Calculated properties

Formula, Space group, Functional, Result
Y12Co5Al, Immm, r2SCAN meta-GGA, field gradient Vzz (Al) 0.97 ×10²¹ V/m²; field gradient's asymmetry (Al) 0.82; quadrupole coupling size (Al) 3.45 MHz; highest NQR line (Al) 0.939 MHz
HfGa2Ge, I4/mmm, r2SCAN meta-GGA, field gradient Vzz (Hf) -0.83 ×10²¹ V/m²; field gradient's asymmetry (Hf) 0.00; quadrupole coupling size (Hf) 67.2 MHz; highest NQR line (Hf) 14.4 MHz; field gradient Vzz (Ga) 0.00 ×10²¹ V/m²; field gradient Vzz (Ge) 20.6 ×10²¹ V/m²
Ag2Si2O5, Pbcn, r2SCAN meta-GGA, field gradient Vzz (Ag) -8.81 ×10²¹ V/m²; field gradient's asymmetry (Ag) 0.56; field gradient Vzz (Si) -2.35 ×10²¹ V/m²; field gradient's asymmetry (Si) 0.18
RbCoF4, P-1, r²SCAN+U, field gradient Vzz (Rb) -2.56 ×10²¹ V/m²; field gradient's asymmetry (Rb) 0.83; quadrupole coupling size (Rb) 8.27 MHz; highest NQR line (Rb) 4.59 MHz; field gradient Vzz (Co) 19.3 ×10²¹ V/m²; field gradient's asymmetry (Co) 0.27